Simulation summary

compound, case, method, remark, result
dissociation of SiBrI2* into SiBrI* and I* on Si-terminated hexagonal MoSi2(10-11), -, harmonic transition-state theory on rev-vdW-DF2, this method missed its lab check on barriers; the surface itself rearranges, log10 of the rate constant of the forward reaction in s⁻¹ at 200 °C 11.9; log10 of the rate constant of the forward reaction in s⁻¹ at 300 °C 12.0; log10 of the rate constant of the forward reaction in s⁻¹ at 400 °C 12.1; log10 of the backward rate constant in site⁻¹ s⁻¹ at 300 °C and unit coverages 3.8
the reaction HCHO* → CH2* + O* on Al-terminated RuAl(100), -, harmonic transition-state theory on r2SCAN+rVV10//rev-vdW-DF2, the same calculation in rev-vdW-DF2 missed its lab check on barriers, log10 of the rate constant of the forward reaction in s⁻¹ at 200 °C 3.8; log10 of the rate constant of the forward reaction in s⁻¹ at 300 °C 5.5; log10 of the rate constant of the forward reaction in s⁻¹ at 400 °C 6.6; log10 of the backward rate constant in site⁻¹ s⁻¹ at 300 °C and unit coverages 1.6; log10 of the reactive sticking probability at 300 °C 0.0
reaction TaNBr* → TaN* + Br* on N-terminated ε-TaN(10-11), -, harmonic transition-state theory on rev-vdW-DF2, this method missed its lab check on barriers, log10 of the rate constant of the forward reaction in s⁻¹ at 200 °C 8.3; log10 of the rate constant of the forward reaction in s⁻¹ at 300 °C 9.0; log10 of the rate constant of the forward reaction in s⁻¹ at 400 °C 9.5; log10 of the backward rate constant in site⁻¹ s⁻¹ at 300 °C and unit coverages 9.6
the reaction Cu(acac)2* → Cu(acac)* + acac* on Al-terminated θ-CuAl2(001) precovered with 15.9 Al per nm², "1.83 nm² cell, acac: acetylacetonate", harmonic transition-state theory on RPBE//rev-vdW-DF2, "a bond is so stretched that an adsorbate may be little more than its pieces; an adsorbed state may be short-lived; it may split as it lands; the saddle is mainly another motion than the bond's breaking; may be too fast, as any rise to the separated fragments isn't counted", log10 of the rate constant of the forward reaction in s⁻¹ at 200 °C 12.1; log10 of the rate constant of the forward reaction in s⁻¹ at 300 °C 12.2; log10 of the rate constant of the forward reaction in s⁻¹ at 400 °C 12.2